Calculated properties

Within r2SCAN+U+rVV10, F6Hg3O2V in C2/m is found to have an effective mass of electrons at an angle of 23° to [101] of 0.91 mₑ, an electron effective mass along the b axis of 0.93 mₑ and an effective electron mass m*e (∥ [10−1]) of 4.3 mₑ.
BiCeK2Te4 in P2/m was studied in r2SCAN+rVV10, where its average Bader volume of K equals 22.6 Å^3, its average Bader volume of Ce equals 23.0 Å^3, its average Bader volume of Bi equals 26.9 Å^3 and its average Bader volume of Te equals 50.4 Å^3.
Within r2SCAN+U, ZnMnIrO6 in P-31c is found to have an electric field gradient asymmetry η at the manganese nucleus of 0.12.
Within DFT (r2SCAN), Be3F9RbZn in P-6c2 (at 300 K) is found to have a κph of 1.3 W/m-K, a lattice contribution to thermal conductivity in the isotopically pure limit of 1.3 W/m-K, a lattice thermal diffusivity (D_lat) of 0.57 mm²/s and a heat-capacity-weighted anharmonic linewidth (% of frequency) of 4.7.
Within DFT (r2SCAN), AuBiAs in P3m1 is found to have a principal EFG component Vzz at the Au site of 8.24 ×10²¹ V/m², an electric field gradient asymmetry η at the gold nucleus of 0.00, an Au quadrupolar coupling constant CQ (absolute value) of 109 MHz and a highest pure quadrupole resonance frequency of gold of 54.5 MHz.
Within r2SCAN with HSE06 band edges, Cl on O's site in bixbyite In2O3 in Ia-3 (remark: further charges may be stable) is found to have a (1+/0) level relative to the valence band maximum of 2.57 eV.
Within DFT (r2SCAN), K2O19Si8Zn2 in C2 (at 300 K) is found to have a 4ph percentage of the scattering rate of heat-carrying modes of 12 and a percentage of lattice thermal conductivity from wave-like tunnelling of 44.
Within DFT (r2SCAN), I6MnNa2Tl in R3 is found to have a Curie temp. of 180 K, a magnetic transition temperature (MFA) of 212 K, an asymptotic Curie temperature of 212 K and an energy span of the magnon dispersion of 33 meV.
Within r2SCAN + SOC, Cr2Na2Se6Ti in C2/m is found to have an orbital moment per Cr atom for M ∥ [1 0 −0.47] of 0.003 μB and a Cr orbital moment for magnetization along the b axis of 0.001 μB.
Fe3Zn2 in P-1 was studied in r2SCAN + SOC, where its MAE per unit volume equals 0.47 MJ/m³, its magneto-crystalline anisotropy energy E_MCA equals 0.061 meV per magnetic atom, its magnetic anisotropy field HK equals 0.82 T, its magnetic hardness parameter κ equals 0.53 and its theoretical limit of the magnetic energy product (BH)_max equals 419 kJ/m³.
N on Se's site in antifluorite Na2Se in Fm-3m (in the growth that favours it most) was studied in r2SCAN+rVV10 with HSE06 band edges, where its charge-state +3 formation energy (EF at the VB maximum) equals 1.22 eV.
HoPtSi in Pnma was studied in DFT (r2SCAN), where its principal EFG component Vzz at the Pt site equals 16.1 ×10²¹ V/m² and its electric field gradient asymmetry η at the platinum nucleus equals 0.25.
Within DFT (r2SCAN), FeInSc2 in P4/mmm is found to have a ratio of bulk to shear moduli (K/G) of 1.92.
Niobium on the zirconium site in Mo2O8Zr in C2/m was studied in r2SCAN+rVV10 with HSE06 band edges, where its (1+/0) level relative to the valence band maximum equals 3.36 eV and its (1+/0) level's depth below the conduction band minimum equals 0.93 eV.
Antisite oxygen on the selenium sublattice in NOSe2Tb3 in C2/m (site 4i at 0.21 0 0.15, in the growth that favours it most) was studied in r2SCAN with HSE06 band edges, where its defect formation energy E^f for a mid-gap Fermi level equals 1.47 eV.
MnRhTiSe4 in Cm was studied in DFT (r2SCAN), where its root-mean-square displacement of Mn along one axis at 298 K equals 0.106 angstrom, its root-mean-square displacement of Rh along one axis at 298 K equals 0.090 angstrom, its root-mean-square displacement of Ti along one axis at 298 K equals 0.091 angstrom and its root-mean-square displacement of Se along one axis at 298 K equals 0.089 angstrom.
Within DFT (r2SCAN), the 193Ir Mössbauer effect in BHf2Ir6 in Fm-3m is found to have an iridium quadrupole splitting Δ of -0.59 mm/s, a principal EFG component Vzz at the Ir site of -3.81 ×10²¹ V/m² and an electric field gradient asymmetry η at the iridium nucleus of 0.00.
MoNiP2 in P6_3/mmc was studied in HSE06 + SOC, where its intrinsic thermopower at 300 K with a scattering rate proportional to the density of states equals 9 μV/K.
The 197Au Mössbauer spectrum of BaMg4AuZn2 in R-3m was studied in DFT (r2SCAN), where its gold quadrupole splitting Δ equals 0.92 mm/s, its principal EFG component Vzz at the Au site equals 8.68 ×10²¹ V/m² and its electric field gradient asymmetry η at the gold nucleus equals 0.00.
Mg2MnN4Tc in P2 was studied in r2SCAN shifted to the HSE06 gap, where its refractive index n along [100] at λ = 589 nm equals 3.34, its RI at 589 nm (along b) equals 3.68 and its index of refraction at 589 nm for light polarized perpendicular to the ab-plane equals 3.20.
Within r2SCAN + SOC, MgMn2O4 in I4_1/a is found to have a m_orb(Mn) for M ∥ c of 0.001 μB and an orbital moment of Mn for a-axis magnetisation of -0.012 μB.
non-crystalline Ge49Te30Sb21 was studied in r2SCAN with HSE06's shift (remark: a learned potential made the glass; this method failed a lab check: Tauc gap, between like materials), where its theoretical Tauc gap equals 0.363 eV.
Lanthanum on the lead site in massicot (OPb) (in the growth that favours it most) was studied in r2SCAN+rVV10 with HSE06 band edges, where its defect formation energy E^f for a mid-gap Fermi level equals 0.73 eV.
Within r2SCAN+rVV10, BaSr3Ir2 in C2/m is found to have an electric field gradient asymmetry η at the barium nucleus of 0.22.
Within GW (G0W0 from HSE06), Cu2HgGeSe2S2 in Fmm2 is found to have a theoretical bandgap energy of 1.05 eV.
a-Mo43Ta35W22 was studied in DFT (r2SCAN) (remark: a learned potential made the glass), where its elastic modulus (E) equals 144.027 GPa.
O5SiTiZn in Cc was studied in DFT (r2SCAN), where its e⁻ polaron eff. mass equals 7.1 mₑ.
A neutral Sn vacancy in Heusler Rh2MnSn in Fm-3m (Sn-rich) was studied in DFT (r2SCAN), where its unrelaxed defect formation energy equals 3.17 eV.
a PbFI/PbI2 van der Waals heterostructure was studied in r2SCAN+rVV10, where its interfacial dipole shift equals 0.00 eV.
Within DFT (r2SCAN), FeSi2 in C2/m is found to have an elastic constant C55 of 109 GPa, an elastic constant C15 of 67.5 GPa and an elastic constant C25 of -17.8 GPa.
Conduction-band electrons in Lu2O6W in P2/c was studied in r2SCAN + SOC (remark: The electrons are so heavy that they may hop rather than move in bands, which the calculation assumes), where its maximum PF/τ at 900 K equals 9.9 ×10¹⁰ W/(m K² s).
Within r2SCAN+rVV10 with HSE06 band edges, the Pb2ZrTiO6(100) [perovskite (110)]/ZnCN2(100) interface is found to have a valence band offset ΔEv (positive if lower in ZnCN2) of 1.12 eV and a conduction band offset ΔEc (positive if lower in ZnCN2) of -0.69 eV.